[DFT-r2SCAN] triclinic AsBiGe₂P₂Sn₂Zn₂ (No. 1), 1/1 SL: mean bond length at the Bi site for 4-fold coordination = 2.821 angstrom